compound, system, functional, remark, Cl-F bond distance [angstrom], height h above the top non-H atom of the adsorbate-free slab [angstrom]
(101) surface of α-cristobalite SiO2 with Si-CH3 groups at a coverage of 4.9 nm⁻², "Cl atom (in ClF, which has no bond to the surface; bonded to F) of reacted ClF3 (split into ClF (with no bond to the surface), CH3F (with CH3 from the slab, with no bond to the surface) and F (on Si)), coverage 0.61 per nm²", r²SCAN+rVV10, other products may be lower, 1.64, 0.9